Computed values

r2SCAN with semicore states run on a-InGaZnO₄ (low density, 4.75 g/cc), In atom (bonded to 5 O at 2.09 to 2.29 Å), defect-free, quenched sample 8 (remark: such values missed their lab check, which had only other elements; a learned potential made the glass) finished: quadrupole coupling constant C_Q of ¹¹⁵In = 313 MHz